hydroxylated (101) surface of α-cristobalite SiO2, 4.9 OH nm⁻², all single silanols, reaction O-TaCl4* + BH3 → O-TaHCl3* + BH2Cl (ligand swap with a co-reactant; following O-H* + TaCl5 → O-TaCl4* + HCl; the grafted Ta is bonded to one O and one OH of the surface), periodic surface cell, 1.63 nm² by RPBE//r2SCAN+rVV10 (remark: not checked against measurements; the saddle may be that of another motion) => ΔE‡ (from the adsorbed state) 0.77 eV, transition-state energy relative to the separated reactants 0.31 eV, reverse activation barrier measured from the adsorbed final state 0.34 eV, overall activation energy, largest rise from any state to a later one, with desorption included 0.77 eV
Si(001)-(2×1)-Cl surface, reaction H(g) + Cl* → HCl(g) (abstraction by a radical) at a surface Si atom, periodic surface cell, 2.36 nm² by HSE06-D3(BJ)//r2SCAN+rVV10 (remark: r2SCAN+rVV10 missed its lab check on barriers) => ΔE‡ (from the adsorbed state) 0.36 eV, transition-state energy relative to the separated reactants 0.34 eV, reverse activation barrier measured from the adsorbed final state 0.88 eV, overall activation energy, largest rise from any state to a later one, with desorption included 0.36 eV